Calculated properties

formula  case  method  result
Si(nPr)(OMe)3 adsorbed on Si(100)-(2×1), with one Cl on each dimer atom  coverage 0.42 per nm², intact  r2SCAN+rVV10  sum of the net atomic Bader charges over the adsorbate 0.00 e; change in vacuum level on adsorption -0.20 eV
EtCOOH adsorbed on bare Cu(111)  coverage 1.14 per nm², intact  r2SCAN+rVV10  sum of the net atomic Bader charges over the adsorbate -0.03 e; adsorbate-induced work function change -1.10 eV